With r²SCAN+rVV10, we obtain for the reaction Ge-S + HCl → Ge-Cl + H-S of one molecule with one Ge-S bond in non-crystalline GeS2 (at one 2.14 Å bond picked for a low product, with the attacked Ge bonded to 3 S, and the leaving S to 2 Ge at an angle of 104° to the bond) (remark: a learned potential made the glass; the molecule splits at another bond first; the attacked bond doesn't fully break) a ZPE correction to the reaction energy (from the gas-phase molecule and pristine glass) of 0.07 eV.
Calculations on the reaction Pt(CH3)(CO)* → Pt(CO)* + CH3* on Pt(111) with RPBE//rev-vdW-DF2 yield a forward barrier Ea,fwd, referenced to the adsorbed reactant of 0.61 eV.
Calculations on gaseous Ta(OEt)3 (name: triethoxotantalum) with G0W0@ωB97X-D3(BJ)//ωB97X-D3(BJ) (remark: not checked against measurements) yield a binding energy of occupied level 1 counted down from the HOMO, degenerate levels counted once of 5.5 eV, a binding energy of occupied level 2 counted down from the HOMO, degenerate levels counted once of 10.5 eV, a binding energy of occupied level 3 counted down from the HOMO, degenerate levels counted once of 10.6 eV, a binding energy of occupied level 4 counted down from the HOMO, degenerate levels counted once of 11.1 eV, a binding energy of occupied level 5 counted down from the HOMO, degenerate levels counted once of 11.2 eV and a binding energy of occupied level 6 counted down from the HOMO, degenerate levels counted once of 13.5 eV.
Calculations on an O vacancy with one H 3.4 Å away (charge 0; as H on metal; the missing O was bonded to 1 Ga and 3 Zn; the metals nearest to the vacant site are Zn at 1.7 Å, Ga at 1.8 Å, Zn at 2.0 Å, In at 3.2 Å and Ga at 3.5 Å) in a-InGaZnO (In:Ga:Zn = 3:2:1) with HSE06 (remark: not checked against measurements; a learned potential made the glass) yield an energy relative to the average of the states with one more and one fewer electron (positive means this form is never stable) of 1.57 eV.